rhombohedral Zr3Te2Se (R32, No. 155)
functional: GGA-PBEsol
V/N: 22.1 A^3/atom

Ba3SrZn8Al2Sn6 (Fmm2)
functional: r²SCAN
average distance d_avg from Sr to the 16 nearest atoms: 3.589 Å

cubic PtZnIn(110) slab (F-43m, No. 216), film thickness 4.3 Å
functional: r²SCAN
vacuum work function: 4.48 eV

orthorhombic ZrPd2Cu (Pmmn, No. 59)
functional: GGA-PBEsol
Debye temperature derived from elastic moduli: 337.1 K

trigonal ordered PtS0.2Se0.8Te (P3m1, No. 156), phosphorus-on-selenium substitution (P_{Se}) (site 4 of 4), on 1 of 12 sublattice sites
functional: r2SCAN+D3(BJ)
electronic DOS in a window of about ±0.4 eV centered on the Fermi energy: 0.335 states/eV per atom

orthorhombic Ti2VSi2Ge (Cmmm, No. 65)
functional: HSE
electronic DOS in a window of about ±0.2 eV centered on the Fermi energy: 0.412 states/eV per atom

trigonal Mo3Co2NiSi3 (P3m1, No. 156)
functional: MS-B86bl
remark: doubtful: it includes the strain energy of another functional's geometry
ΔH_f: 0.06 eV/atom

trigonal Sc3AgAl3Ge2 (P31m, No. 157), neutral scandium-on-aluminum antisite (Sc_{Al}), 27-atom simulation cell
functional: r²SCAN
electronic DOS in a window of about ±0.4 eV centered on the Fermi energy: 0.531 states/eV per atom